triclinic Mg₂Zr₅O₁₂(211) surface (P1̄) by r²SCAN → specific surface energy 1.11 J/m^2
tetragonal niobium stannide(100) surface (P4/mmm) by r²SCAN → specific surface energy 1.34 J/m^2
tetragonal Cd₂Pb₃Bi(107) surface (I4₁/amd) by r²SCAN → specific surface energy 0.32 J/m^2
cubic CsPb₂₆Se₂₆Br(311) surface (Fm3̄m) by r²SCAN → specific surface energy 0.35 J/m^2
orthorhombic Ti₃Co₄Be₇Si(112) surface (Immm), without spin polarization by r²SCAN → specific surface energy 2.62 J/m^2
cubic LiSc₃Rh₈Ga₄(211) surface (Pm3̄m) by r²SCAN → specific surface energy 2.05 J/m^2
orthorhombic Ba₂Cd₃O₅(001) surface (Immm) by r²SCAN → specific surface energy 0.68 J/m^2
corundum-type vanadium trioxide(101̄4) surface by r²SCAN+rVV10 → specific surface energy 1.83 J/m^2
monoclinic Rb₂PdPt(001) surface (P2₁/m) by r²SCAN → specific surface energy 0.16 J/m^2
cubic TiFeIrAl(111) surface (F4̄3m), without spin polarization by r²SCAN (remark: may be polar) → specific surface energy 3.23 J/m^2
NiIr (Pnma), (011) surface by r²SCAN → specific surface energy 2.32 J/m^2
rhombohedral uranium mononitride(101̄1) surface (R3̄m) by r²SCAN+rVV10 → specific surface energy 2.36 J/m^2